Simulation summary

a-Ga-Zn-O (cation ratio Ga:Zn = 1:1), Ga atom (neighbours O at 1.80, 1.82 and 1.83 Å; nearest metal Ga at 3.06 Å; 1.78 Å from the defect) at an O vacancy (charge +1; the missing O was bonded to 3 Ga; nearest metals Ga at 1.8 Å, Ga at 2.0 Å, Ga at 2.1 Å, Zn at 3.3 Å and Zn at 3.6 Å) by HSE06 on r2SCAN geometries (remark: not checked against measurements; a learned potential made the glass; this method's Ga and In couplings were 30 to 70% too small in two measured radicals; the isotropic part lacks core polarization; this form is never the stable one in HSE06) → isotropic ⁶⁹Ga hyperfine coupling 218 MHz, principal ⁶⁹Ga hyperfine value (smallest in size) 192 MHz, principal ⁶⁹Ga hyperfine value (middle in size) 194 MHz, principal ⁶⁹Ga hyperfine value (largest in size) 267 MHz